BaPbTi2O6 (space group I4mm, tetragonal) by PET-OMat-S+D3(BJ) (machine-learned potential) (remark: doubtful: the cell and its end members may not have kept one structure) → energy of mixing from BaTiO3 and PbTiO3 in the P4mm structure 1.017 meV/atom